Simulation summary

compound; case; functional; remark; result
Ag(111) (clean surface); ordered monolayer of the amine C8H19N (R-NH2 → RNH2*, R = octyl), 3.97 × 10¹⁴ molecules/cm², 2 per cell; rev-vdW-DF2; not every molecule is bonded to the surface; "number of gauche dihedrals in the tail chains 0 per cell; mean number of adsorbate–substrate bonds 0.5 per molecule; molecule–substrate bond length d(N–Ag) 2.39 Å"
H-passivated Si(110) surface with one H per top-layer Si; ordered monolayer of the alkene C20H40 (Si-H* + R-CH=CH2 → Si-CH2CH2R*, R = octadecyl), 4.79 × 10¹⁴ molecules/cm², 2 per cell; rev-vdW-DF2; -; "number of gauche dihedrals in the tail chains 0 per cell; mean number of adsorbate–substrate bonds 1 per molecule; average C(molecule)–Si(surface) bond distance 1.92 Å"